First-principles data

Aurivillius-phase SBT (Cmc21, no. 36), Gd replacing Sr by DFT (r2SCAN) -> gadolinium Bader net charge at a total defect charge of +1 2.24 e